Simulation summary

At the MACE-MPA-0 (machine-learned potential) level, NiRuSi4 (R-3m) shows an elastic modulus C44 of 32.45 GPa, a νH of 0.449, an aggregate compressional wave velocity VP of 5.830 km/s, an aggregate shear-wave velocity VS of 1.777 km/s and a θD^el of 248.1 K.
At the PET-OMat-S (machine-learned potential) level, ZrHf6C4N3 (R3m) shows an elastic modulus C44 of 172.6 GPa, a νH of 0.223, an aggregate compressional wave velocity VP of 6.115 km/s, an aggregate shear-wave velocity VS of 3.653 km/s and a θD^el of 522.2 K.
At the PET-OMat-S+D3(BJ) (machine-learned potential) level, In3AlPSb3 (R3m) (same cell size and shape as AlIn3AsSb3) shows an elastic modulus C44 of 19.09 GPa, a νH of 0.273, an aggregate compressional wave velocity VP of 3.825 km/s, an aggregate shear-wave velocity VS of 2.136 km/s and a θD^el of 223.6 K.
At the MACE-MPA-0 (machine-learned potential) level, CoIrSi4 (R-3m) shows an elastic modulus C44 of 39.46 GPa, a νH of 0.399, an aggregate compressional wave velocity VP of 5.653 km/s, an aggregate shear-wave velocity VS of 2.319 km/s and a θD^el of 322.1 K.